CaCuNiP₂ (I4̄m2)
functional: PBE
remark: doubtful: it includes the strain energy of another functional's geometry
formation enthalpy: -0.71 eV atom⁻¹

KO₂Y (R3̄m)
functional: PBE
density: 4.051 g/cm³
mean NN distance: 2.442 Å
a-axis length: 3.479 Å
cell parameter along the c axis: 18.77 Å
average distance from the Y site to its 6 nearest neighbors: 2.318 Å
experiment: a = 3.47, c = 18.6 Å (α-NaFeO2 type)

SrMgO2 (Pnma)
functional: PBE
G_VRH: 44.72 GPa
modulus of elasticity (Hill average): 109.4 GPa
highest Gamma-point phonon wavenumber of the calculated cell: 639.4 1/cm
Poisson's ratio from the Hill-averaged bulk and shear moduli: 0.223
longitudinal sound speed in the polycrystalline material: 5.457 km/s
transverse sound velocity v_t of the polycrystalline aggregate: 3.257 km/s

AlLa₂MnO₆ (P4/mmm)
functional: PET-OMat-S (machine-learned potential)
remark: without LO-TO splitting
maximum zone-center phonon frequency (no LO-TO splitting): 679 1/cm

niccolite (AsNi), (101̄0)-plane biaxial strain: +2%, cell clamped out of plane
functional: PW91
DOS within ~0.2 eV of E_F: 0.586 states/eV per atom
mean magnitude of the group velocity on the Fermi surface: 5.338 10⁵ m/s

CaO₄Te (P6₂22)
functional: MACE-MPA-0 (machine-learned potential)
elastic constant C44: 7.31 GPa
Poisson's ratio from the Hill-averaged bulk and shear moduli: 0.352
longitudinal sound speed in the polycrystalline material: 4.732 km/s
transverse sound velocity v_t of the polycrystalline aggregate: 2.258 km/s
Debye characteristic temperature from elastic data: 283.3 K

As₂Nb (Pa3̄)
functional: PBEsol
remark: doubtful: it includes the strain energy of another functional's geometry
formation enthalpy: 0.23 eV atom⁻¹

Ge₂Sn (I4/mmm)
functional: rev-vdW-DF2
density: 6.697 g/cm³
mean NN distance: 2.930 Å
a-axis length: 3.528 Å
cell parameter along the c axis: 10.52 Å
average distance from the Sn site to its 8 nearest neighbors: 3.196 Å

Cr₃P (I4̄), +1.5% equibiaxial strain in (001)
functional: PBE
remark: doubtful: the average over energy may be far from the value at the Fermi level itself, and can even change the other way
DOS within ~0.4 eV of E_F: 1.009 states/eV per atom

Al₄MgO₈Zn (F4̄3m)
functional: PBEsol
calculated VBM–CBM gap: 4.42 eV

LuGa2AlO6 (R3)
functional: PBEsol
electron band mass: 0.30 m_e

GeO₈SiSn₂ (Cmmm), uniaxially strained by -2.4% along [001]
functional: PBEsol
remark: without LO-TO splitting
maximum zone-center phonon frequency (no LO-TO splitting): 806 1/cm

InLiSeTe (I2₁2₁2₁), +1.5% equibiaxial strain in (001)
functional: AM05
hole effective mass m_h* harmonically averaged over directions: 0.397 m_e
strain energy E_s: 1.403 meV/atom
average in-plane stress (σ_xx + σ_yy)/2 (tensile > 0): 0.415 GPa

Ge₂SiSn (I4̄2d)
functional: PBE
average volume per atom: 25.6 Å^3/atom

Nb2O5 (Pbam)
functional: PBE
formation enthalpy: -2.60 eV atom⁻¹
experiment: Nb2O5 (α, P2/m): formation enthalpy -1902 kJ/mol (298 K)

Al₃As₂GaP₂ (Pmm2)
functional: PBE
remark: without LO-TO splitting
maximum zone-center phonon frequency (no LO-TO splitting): 432 1/cm

Co3Rh (P-6m2)
functional: PBE
DOS within ~0.2 eV of E_F: 1.036 states/eV per atom
mean magnitude of the group velocity on the Fermi surface: 3.107 10⁵ m/s
DOS spin polarization near E_F: -30.38 %
largest atomic spin magnetic moment: 1.791 Bohr magnetons

TiMo (Cmmm), at 4 GPa
functional: PBE
distance from Ti to its farthest first-shell neighbor: 3.153 Å
ΔV/V_0: -2.155 %

theta-Ni₂Si
functional: r2SCAN
DOS within ~0.2 eV of E_F: 0.526 states/eV per atom

Al₄Co (C2/m), at a pressure of 10 GPa
functional: LDA
a-axis length: 8.909 Å
b-axis length: 2.674 Å
cell parameter along the c axis: 6.366 Å
density: 4.312 g/cm³
mean NN distance: 2.451 Å

ReSe₄W (P6̄m2)
functional: optB88-vdW
remark: doubtful: it includes the strain energy of another functional's geometry
formation enthalpy: -0.26 eV atom⁻¹

AlGaS₃ (Cm)
functional: PW91
average volume per atom: 19.6 Å^3/atom

GaAlSb2 (P3m1)
functional: PBE+D3
electron band mass: 0.05 m_e

rock-salt AsGa
functional: LDA
formation enthalpy: -0.06 eV atom⁻¹
experiment: AsGa (F-43m): formation enthalpy -17.7 kcal/mol, or -0.384 eV/atom (298 K)